DFT results

PET-OMat-S+D3(BJ) (machine-learned potential) run on BPO4 (space group P3_221), at 15 GPa finished: relative enthalpy ΔH vs. the P3121 polymorph = -0.03 meV/atom
rigid-ion Morse (force field) run on SiO2 (space group P3_221), at 9 GPa finished: relative enthalpy ΔH vs. the P3121 polymorph = 0.000 meV/atom
revPBE run on AlSbO4 (space group P2_1), at 1.5 GPa (remark: doubtful: it includes the strain energy of another functional's geometry) finished: relative enthalpy ΔH vs. the P3121 polymorph = 54.93 meV/atom
LDA run on Se (space group C2/m), at 1.5 GPa (remark: doubtful: it includes the strain energy of another functional's geometry) finished: relative enthalpy ΔH vs. the P3121 polymorph = 61.59 meV/atom